Computed values

LC-ωPBE-D3(BJ)/SMD//B3LYP-D4 with no outer waters run on aqueous conversion of [Cu(H2PO4)2(H2O)4] (octahedral, doublet, ligand bound by 2 phosphoryl O, protonated at phosphoryl O ×4) to [Cu(H2PO4)2(H2O)3] (square pyramidal, doublet, ligand bound by 2 phosphoryl O, protonated at phosphoryl O ×4), balanced by liquid water; ligand, in any protonation state: phosphate (remark: not checked against measurements) finished: change in standard Gibbs free energy at 25 °C = -8.4 kJ/mol
LC-ωPBE-D3(BJ)/SMD//B3LYP-D4 with no outer waters run on aqueous conversion of [NbO(OH)4(H2O)]⁻ (distorted octahedral, singlet) to [NbO(OH)4]⁻ (square pyramidal, singlet), H₂O(l) used to balance the equation (remark: not checked against measurements) finished: change in standard Gibbs free energy at 25 °C = -6.7 kJ/mol
PBE0-D3(BJ)/SMD//B3LYP-D4 with no outer waters run on aqueous conversion of [CoCl(OH)(H2O)3] (trigonal bipyramidal, quartet) to [CoCl(OH)(H2O)4] (octahedral, quartet), H₂O(l) used to balance the equation (remark: not checked against measurements) finished: change in standard Gibbs free energy at 25 °C = 11.5 kJ/mol
PBE0-D3(BJ)/SMD//B3LYP-D4 with no outer waters run on the aqueous conversion of [CaF(OH)(H2O)6] (distorted square antiprismatic, singlet) to [CaF(OH)(H2O)5] (capped trigonal prismatic, singlet), balanced by liquid water (remark: not checked against measurements) finished: change in standard Gibbs free energy at 25 °C = -5.5 kJ/mol
ωB97M-V/SMD//B3LYP-D4 with 12 explicit outer waters and a learned potential's vibrations run on aqueous conversion of [Sb(C2H3O2)(OH)2(H2O)] (square pyramidal, singlet, ligand bound by 2 carboxyl O) to [Sb(C2H3O2)(OH)2(H2O)2] (square pyramidal, singlet, ligand bound by 1 carboxyl O), balanced by liquid water; ligand, in any protonation state: acetate (remark: not checked against measurements; unsure by about 10 kJ/mol) finished: change in standard Gibbs free energy at 25 °C = 13.0 kJ/mol
r2SCAN-D4/SMD//B3LYP-D4 with no outer waters run on change from [VO2Cl(H2O)3] (distorted octahedron, spin multiplicity 1) to [VO2Cl(H2O)2] (trigonal bipyramid, spin multiplicity 1) in aqueous medium, H₂O(l) used to balance the equation (remark: not checked against measurements) finished: change in standard Gibbs free energy at 25 °C = 4.3 kJ/mol
LC-ωPBE-D3(BJ)/SMD//B3LYP-D4 with no outer waters run on aqueous conversion of [Cd(C3H2O4)(H2O)6] (distorted capped trigonal prismatic, singlet, ligand bound by 1 carboxyl O) to [Cd(C3H2O4)(H2O)5] (octahedral, singlet, ligand bound by 1 carboxyl O), balanced by liquid water; ligand, in any protonation state: malonate (remark: not checked against measurements) finished: change in standard Gibbs free energy at 25 °C = -16.4 kJ/mol
r2SCAN-D4/SMD//B3LYP-D4 with no outer waters run on aqueous conversion of [Mg(NH2OH)(H2O)5]²⁺ (octahedral, singlet, ligand bound by 1 O on N, protonated at amine N) to [Mg(NH2OH)(H2O)4]²⁺ (trigonal bipyramidal, singlet, ligand bound by 1 O on N, protonated at amine N), balanced by liquid water; ligand, in any protonation state: hydroxylamine (remark: not checked against measurements) finished: change in standard Gibbs free energy at 25 °C = 16.5 kJ/mol
ωB97M-V/SMD//B3LYP-D4 with 12 explicit outer waters and a learned potential's vibrations run on the aqueous conversion of [In(NH2OH)(OH)(H2O)4]²⁺ (octahedral, singlet, ligand bound by 1 O on N, protonated at amine N) to [In(NH2OH)(OH)(H2O)5]²⁺ (pentagonal bipyramidal, singlet, ligand bound by 1 O on N, protonated at amine N), balanced by liquid water; ligand, in any protonation state: hydroxylamine (remark: not checked against measurements; unsure by about 10 kJ/mol) finished: change in standard Gibbs free energy at 25 °C = 27.0 kJ/mol
PBE0-D3(BJ)/SMD//B3LYP-D4 with no outer waters run on the aqueous conversion of [VO2(H2PO4)(H2O)3] (distorted octahedral, singlet, ligand bound by 1 phosphoryl O, protonated at phosphoryl O ×2) to [VO(H2PO4)(OH)2] (tetrahedral, singlet, ligand bound by 1 phosphoryl O, protonated at phosphoryl O ×2), balanced by liquid water; ligand, in any protonation state: phosphate (remark: not checked against measurements) finished: change in standard Gibbs free energy at 25 °C = -30.7 kJ/mol
PBE0-D3(BJ)/SMD//B3LYP-D4 with no outer waters run on aqueous conversion of [MoOF2(OH)(H2O)2] (distorted octahedral, doublet) to [MoOF2(OH)(H2O)] (trigonal bipyramidal, doublet), H₂O(l) used to balance the equation (remark: not checked against measurements; a structure keeps a stray imaginary mode) finished: change in standard Gibbs free energy at 25 °C = -3.9 kJ/mol
PBE0-D3(BJ)/SMD//B3LYP-D4 with no outer waters run on aqueous conversion of [ScF(H2O)5]²⁺ (octahedral, singlet) to [ScF(H2O)7]²⁺ (dodecahedral, singlet), H₂O(l) used to balance the equation (remark: not checked against measurements) finished: change in standard Gibbs free energy at 25 °C = 39.7 kJ/mol
r2SCAN-D4/SMD//B3LYP-D4 with no outer waters run on aqueous conversion of [TiCl2(H2O)4]²⁺ (octahedral, singlet) to [TiCl2(H2O)5]²⁺ (pentagonal bipyramidal, singlet), H₂O(l) used to balance the equation (remark: not checked against measurements) finished: change in standard Gibbs free energy at 25 °C = 23.5 kJ/mol
ωB97M-V/SMD//B3LYP-D4 with no outer waters run on aqueous conversion of [NbO(OH)3(H2O)2] (distorted octahedral, singlet) to [NbO(OH)3] (tetrahedral, singlet), H₂O(l) used to balance the equation (remark: not checked against measurements) finished: change in standard Gibbs free energy at 25 °C = -1.9 kJ/mol
ωB97M-V/SMD//B3LYP-D4 with 12 explicit outer waters and a learned potential's vibrations run on the aqueous conversion of [WO2(OH)(H2O)3]⁺ (octahedral, singlet) to [WO(OH)3(H2O)2]⁺ (octahedral, singlet), balanced by liquid water (remark: not checked against measurements; unsure by about 10 kJ/mol) finished: change in standard Gibbs free energy at 25 °C = 3.0 kJ/mol
ωB97M-V/SMD//B3LYP-D4 with 12 explicit outer waters and a learned potential's vibrations run on the aqueous conversion of [SnCl2(H2O)2] (seesaw, singlet) to [SnCl2(H2O)] (trigonal pyramidal, singlet), balanced by liquid water (remark: not checked against measurements; unsure by about 10 kJ/mol) finished: change in standard Gibbs free energy at 25 °C = 5.0 kJ/mol
ωB97M-V/SMD//B3LYP-D4 with 12 explicit outer waters and a learned potential's vibrations run on aqueous conversion of [TaO(C2H4NO2)(OH)2(H2O)] (octahedral, singlet, ligand bound by 1 amine N and 1 carboxyl O) to [Ta(C2H4NO2)(OH)4] (octahedral, singlet, ligand bound by 1 amine N and 1 carboxyl O), balanced by liquid water; ligand, in any protonation state: glycinate (remark: not checked against measurements; unsure by about 10 kJ/mol) finished: change in standard Gibbs free energy at 25 °C = 14.0 kJ/mol
r2SCAN-D4/SMD//B3LYP-D4 with no outer waters run on aqueous conversion of [FeF4(H2O)2]⁻ (octahedral, sextet) to [FeF4]⁻ (tetrahedral, sextet), H₂O(l) used to balance the equation (remark: not checked against measurements) finished: change in standard Gibbs free energy at 25 °C = -2.8 kJ/mol
r2SCAN-D4/SMD//B3LYP-D4 with no outer waters run on aqueous conversion of [Cu(C2H3O3)(H2O)4]⁺ (octahedral, doublet, ligand bound by 1 alcohol OH and 1 carboxyl O, protonated at coordinated alcohol O) to [Cu(C2H3O3)(H2O)3]⁺ (square pyramidal, doublet, ligand bound by 1 alcohol OH and 1 carboxyl O, protonated at coordinated alcohol O), balanced by liquid water; ligand, in any protonation state: glycolate (remark: not checked against measurements) finished: change in standard Gibbs free energy at 25 °C = 0.0 kJ/mol
ωB97M-V/SMD//B3LYP-D4 with 12 explicit outer waters and a learned potential's vibrations run on aqueous conversion of [Zn(C4H5NO4)(H2O)3] (octahedral, singlet, ligand bound by 1 amine N and 2 carboxyl O) to [Zn(C4H5NO4)(H2O)2] (trigonal bipyramidal, singlet, ligand bound by 1 amine N and 2 carboxyl O), balanced by liquid water; ligand, in any protonation state: iminodiacetate (remark: not checked against measurements; unsure by about 10 kJ/mol) finished: change in standard Gibbs free energy at 25 °C = 23.0 kJ/mol
r2SCAN-D4/SMD//B3LYP-D4 with no outer waters run on aqueous conversion of [Ba(H3SiO4)(H2O)7]⁺ (dodecahedral, singlet, ligand bound by 1 OH, protonated at O ×2 and coordinated O) to [Ba(H3SiO4)(H2O)6]⁺ (pentagonal bipyramidal, singlet, ligand bound by 1 O, protonated at O ×3), balanced by liquid water; ligand, in any protonation state: silicate (remark: not checked against measurements) finished: change in standard Gibbs free energy at 25 °C = 8.5 kJ/mol
ωB97M-V/SMD//B3LYP-D4 with 12 explicit outer waters and a learned potential's vibrations run on the aqueous conversion of [Hf(C2H2O3)(OH)2(H2O)3] (pentagonal bipyramidal, singlet, ligand bound by 1 alcohol O and 1 carboxyl O) to [Hf(C2H3O3)(OH)3(H2O)] (octahedral, singlet, ligand bound by 1 alcohol OH and 1 carboxyl O, protonated at coordinated alcohol O), balanced by liquid water; ligand, in any protonation state: glycolate (remark: not checked against measurements; unsure by about 10 kJ/mol) finished: change in standard Gibbs free energy at 25 °C = 2.0 kJ/mol
LC-ωPBE-D3(BJ)/SMD//B3LYP-D4 with no outer waters run on aqueous conversion of [Cu(C2H8N2)(OH)(H2O)2]⁺ (square pyramidal, doublet, ligand bound by 2 amine N) to [Cu(C2H8N2)(OH)(H2O)]⁺ (square planar, doublet, ligand bound by 2 amine N), balanced by liquid water; ligand, in any protonation state: ethylenediamine (remark: not checked against measurements) finished: change in standard Gibbs free energy at 25 °C = -3.2 kJ/mol
LC-ωPBE-D3(BJ)/SMD//B3LYP-D4 with no outer waters run on aqueous conversion of [AsO2(H3SiO4)(OH)]⁻ (tetrahedral, singlet, ligand bound by 1 O, protonated at O ×3) to [As(H3SiO4)(OH)5]⁻ (octahedral, singlet, ligand bound by 1 O, protonated at O ×3), balanced by liquid water; ligand, in any protonation state: silicate (remark: not checked against measurements) finished: change in standard Gibbs free energy at 25 °C = 42.3 kJ/mol